Computed values

With PBEsol, we obtain for a neutral Va_Ge center in rhombohedral GeSb2Te4 (R-3m) (supercell size: 28 atoms) a density of states within about 0.4 eV of the Fermi level of 0.450 states/eV per atom.
With r²SCAN0, we obtain for tetragonal Sc2InN3 (I4/mmm) a calculated band gap of 2.66 eV.
Calculations on the (110) surface of orthorhombic tridymite (SiO2) (C2221) (13.1 Å film) with r²SCAN (remark: doubtful: it includes the strain energy of another functional's geometry) yield a surface energy of 1.98 J/m2. Experimentally, SiO2 (amorphous) has a mean surface energy of 0.26 J/m² (siloxane (Si-O-Si) surface).
Calculations on the (11-20) surface of ScZnInO4 (R3m) (5.1 Å film) with PBEsol yield an ionization potential of 5.41 eV.
Calculations on Au substituting for Ru in hcp Ru (P63/mmc) (4.17% Au) with PBEsol yield a density of states within about 0.4 eV of the Fermi level of 0.852 states/eV per atom.
With PET-MAD-S 1.6+D3(BJ) (machine-learned potential), we obtain for tetragonal TaP (I4_1md) a formation energy of -1.06 eV/atom.
Calculations on FeSi-type PtAl with SCAN (remark: doubtful) yield a density of states within about 0.4 eV of the Fermi level of 0.154 states/eV per atom.
Calculations on the (11-20) surface of MgZnO2 (P3m1) (4.9 Å film) with LDA (remark: doubtful: it includes the strain energy of another functional's geometry) yield a surface energy of 1.46 J/m2.
With PBEsol, we obtain for a (100)-oriented tetragonal CaMnSi surface (P4/nmm) (5.8 Å thick film) a density of states within about 0.2 eV of the Fermi level of 0.757 states/eV per atom, a spin polarisation near the Fermi level of 2.99 % and a largest spin moment on one atom of 2.134 μB.
Calculations on the (110) surface of L10 FePt (P4/mmm) (7.6 Å film) with PBE yield a magnetic moment of 1.69 μB/atom.
Calculations on a Sb_S center (site 5 of 7) in trigonal W3NbS7Se (P3m1) (doped with 14.3% antimony) with r²SCAN+D3(BJ) yield a density of states within about 0.4 eV of the Fermi level of 0.344 states/eV per atom.
With AM05, we obtain for orthorhombic TaNbP2 (Imm2) (remark: doubtful: it includes the strain energy of another functional's geometry) a formation energy of -1.06 eV/atom.